Calculated properties

Ag1 Al2 Cu3 Ga2 Te8 (C2, No. 5), (001) in-plane biaxial strain of +0.8% / SevenNet-l3i5 (machine-learned potential) / energy relative to the unstrained cell: 0.932 meV/atom / mean in-plane stress, positive in tension: 0.642 GPa
B1 BaS, (111) in-plane biaxial strain of +0.8% / mBEEF / energy relative to the unstrained cell: 0.808 meV/atom / mean in-plane stress, positive in tension: 0.587 GPa
wurtzite ZnSe, +1.5% [11-20] uniaxial strain / Stillinger-Weber (force field) / energy relative to the unstrained cell: 1.231 meV/atom / uniaxial stress, positive in tension: 1.213 GPa
α-TeO2 (P41212, No. 92), uniaxial ε_[001] = +2%, ε_⊥ = 0 / DFT (PBEsol) / energy relative to the unstrained cell: 1.864 meV/atom / uniaxial stress, positive in tension: 2.187 GPa
C6H11NO5 (P1), +1.5% uniaxial strain along [010] / rVV10 / energy relative to the unstrained cell: 0.236 meV/atom / uniaxial stress, positive in tension: 0.602 GPa
As3 Ga4 In1 N2 (R3m, No. 160), +1.2% [11-20] uniaxial strain / N12 / energy relative to the unstrained cell: 0.046 meV/atom / uniaxial stress, positive in tension: 0.413 GPa
ordered Ba0.5Sr0.5Zr0.5Ti0.5O3 (F-43m, No. 216), +4.5% [001] uniaxial strain / DFT (PBEsol) / energy relative to the unstrained cell: 20.19 meV/atom / uniaxial stress, positive in tension: 10.24 GPa
Mn1 Sn2 (I4/mcm, No. 140), (110)-plane biaxial strain: +2.4%, cell clamped out of plane / PET-OMat-S (machine-learned potential) / energy relative to the unstrained cell: 12.04 meV/atom / mean in-plane stress, positive in tension: 3.697 GPa
Ba6 Ni5 O15 (R32, No. 155), (10-10)-plane biaxial strain: +2%, cell clamped out of plane / PET-OMat-S (machine-learned potential) / energy relative to the unstrained cell: 8.003 meV/atom / mean in-plane stress, positive in tension: 4.246 GPa
CsRbBrI (P4/mmm), -1% uniaxial strain along [100] / PET-OMAD-S (machine-learned potential) / energy relative to the unstrained cell: 0.174 meV/atom / uniaxial stress, positive in tension: -0.100 GPa
Ag5 La1 Se4 (C2/m, No. 12), (100) in-plane biaxial strain of -1.6% / MACE-MPA-0 (machine-learned potential) / energy relative to the unstrained cell: 2.148 meV/atom / mean in-plane stress, positive in tension: -0.862 GPa
Ir1 Mo3 Ta4 (Pmmm, No. 47), (001)-plane biaxial strain: +2.4%, cell clamped out of plane / PET-MAD-S 1.6 (machine-learned potential) / energy relative to the unstrained cell: 25.64 meV/atom / mean in-plane stress, positive in tension: 9.876 GPa
WZ InAs, (10-10) in-plane biaxial strain of -0.8% / MACE-MPA-0 (machine-learned potential) / energy relative to the unstrained cell: 1.075 meV/atom / mean in-plane stress, positive in tension: -0.726 GPa
Cu1 Ni3 V4 (Fmm2, No. 42), (001) in-plane biaxial strain of -0.75% / PET-OMAD-S (machine-learned potential) / energy relative to the unstrained cell: 1.566 meV/atom / mean in-plane stress, positive in tension: -2.149 GPa
Al2 B6 N5 P3 (P3m1, No. 156), +1% [1-100] uniaxial strain / DFT (PBEsol) / energy relative to the unstrained cell: 0.985 meV/atom / uniaxial stress, positive in tension: 3.167 GPa
In1 Se1, 2D form, uniaxial Δa/a_0 = -0.8%, with a the shortest lattice vector / PBEsol+D3(BJ) / energy relative to the unstrained cell: 0.509 meV/atom / uniaxial stress, positive in tension: -0.434 N/m